First-principles data

According to r2SCAN, cubic MnNi$_{2}$Li (Fm$\bar{3}$m) has a lowest zone-center optical phonon frequency (negative if imaginary) of 200.1 1/cm.
According to PBEsol, cubic spinel Ge$_{2}$SiN$_{4}$ ((001) biaxial strain, ε = -0.75%) has a lowest zone-center optical phonon frequency (negative if imaginary) of 140.7 1/cm, an average electronic part of the relative permittivity of 6.265 and an isotropically averaged refractive index n(λ → ∞) of 2.503.
According to r2SCAN, tetragonal CrRh$_{6}$Au (P4/mmm) has a lowest zone-center optical phonon frequency (negative if imaginary) of 104.9 1/cm.
According to PBEsol, tetragonal MgNa$_{2}$SnS$_{4}$ (I$\bar{4}$) has a lowest zone-center optical phonon frequency (negative if imaginary) of 88.05 1/cm, an average electronic part of the relative permittivity of 4.329, an isotropically averaged refractive index n(λ → ∞) of 2.081 and an extraordinary minus ordinary refractive index of 0.007.